First-principles data

optB88-vdW//rev-vdW-DF2 gives CH3CH(CH3)NH2* → CH3CH(CH3)NH* + H* on Ni/Si-terminated NiSi(111) (remark: the same calculation in rev-vdW-DF2 missed its lab check) an activation energy from the adsorbed reactant of 0.76 eV and a transition-state energy relative to the gas-phase reactant of -0.83 eV. ωB97M-V without VV10//ωB97X-D3(BJ) predicts that gaseous GaH2F (name: fluorodihydridogallium) has a net dipole moment of 2.37 D. ωB97M-V//ωB97X-D3(BJ) gives the gas-phase ion-pair formation e⁻ + AlMe2(NEt2) → AlMe2⁻ + NEt2⁺ (rearranged) + e⁻ (remark: not checked against measurements) a thermodynamic threshold energy at 0 K of 8.27 eV. r²SCAN+rVV10//rev-vdW-DF2 predicts that HF* dissociation into F* + H* over Si-terminated PtSi(011) (axis order b < a < c) (remark: the same calculation in rev-vdW-DF2 missed its lab check) has an activation energy from the adsorbed reactant of 0.22 eV and a transition-state energy relative to the gas-phase reactant of -0.04 eV. HSE06 on r²SCAN geometries gives an O atom (bonded to 1 In, 1 Ga and 1 Zn at 1.84 to 2.27 Å) in amorphous In-Ga-Zn oxide (In:Ga:Zn = 2:1:1) (defect-free, quenched sample 1) (remark: such values missed their lab check; a learned potential made the glass) an electric quadrupole coupling constant C_Q of the O-17 nucleus of 3.96 MHz. PBEsol on r²SCAN+rVV10 geometries predicts that Al(Zr) substitutional point defect at the 180° domain wall with (100) wall plane in FE orthorhombic Pca2_1 ZrO2 (with the tetragonal pattern reversed and the polar layers in register, charge -1, defect at (0, 0, 0) of the non-polar parent's cell, one defect per 51 Å² of wall) (remark: not checked against measurements; uncorrected for its images' field, which can attract the wall) has a defect energy offset between the two domains, magnitude of 0.006 eV. ωB97X-D3(BJ) gives gaseous Ni(CO)2(NCMe)⁻ (doublet, anion of: (acetonitrile)dicarbonylnickel) a zero-point energy of 1.655 eV. r²SCAN+rVV10 with HSE06 band edges predicts that molybdenum replacing boron (Mo(B)) in h-boron nitride (P63/mmc) has a maximum stable charge state, q_max of 2 e. a collision-limit estimate on CCSD(T)//PBE0-D3(BJ) gives the gas-phase reaction TeMe(OH) → TeMe + OH (remark: not checked against measurements; spin-orbit coupling is treated only roughly) an upper-bound log10 k(p→∞) at 200 °C, with k in s⁻¹ of -11.6, an upper-bound log10 k(p→∞) at 300 °C, with k in s⁻¹ of -6.6 and an upper-bound log10 k(p→∞) at 400 °C, with k in s⁻¹ of -3.2. r²SCAN ΔSCF on r²SCAN+rVV10 geometries predicts that a C atom (in a molecule with no bond to the surface; bonded to 3 H and C; one of 2 alike) of intact adsorbed acetylacetone (enol) on amorphous SiO2 with 4.1 OH per nm² (coverage 0.69 per nm²) (remark: not checked against measurements; one small patch, and a learned potential made the glass; the surface is metastable, as it has a lower form) has a carbon 1s core-electron binding energy shift (ΔCEBE) relative to the C site bonded to 3 H and one C in gaseous H(acac), 1.50 Å from its non-hydrogen neighbor of -0.25 eV, an initial-state part of the C 1s shift (relative to C bonded to 3 H and C in gaseous Hacac, 1.50 Å from its heavy neighbour) of 0.47 eV and a final-state (screening) part of the C 1s shift (relative to C bonded to 3 H and C in gaseous Hacac, 1.50 Å from its heavy neighbour) of -0.72 eV. HSE gives the oxygen self-interstitial (O(i)) in monoclinic hafnium oxide (in its lowest form at each charge) (remark: not checked against measurements) a relaxation volume in charge state 0 of 3.2 Å3, a dE_f/dε for biaxial strain in the (001) plane, tension positive, q = 0 of -38 meV/% and a formation energy change per unit tensile strain under [100] uniaxial stress, defect charge 0 of -2 meV/%. GGA-PBEsol gives the polar Pca2₁ phase of HfO2 with 6.25 cat.% Y and 6.25 cat.% Ta (stress-free, one quasi-random Hf28Y2Ta2O64 cell) a tr(ε^S)/3 (static, relative) of 23.0, an εa at fixed strain (static, long axis) of 20.5, a clamped static relative permittivity along b of 25.6 and a static dielectric tensor component ε33 at fixed strain, with 3 along the polar axis c of 22.9.